| Formula | Symmetry | Functional | Remark | Mean density of states in a window of roughly ±0.2 eV centred on EF [states/eV per atom] |
|---|---|---|---|---|
| Ag9Cu | P4/m, no. 83 | HSE12 | doubtful: the k-mesh, or the interpolation on it, may be too coarse | 0.227 |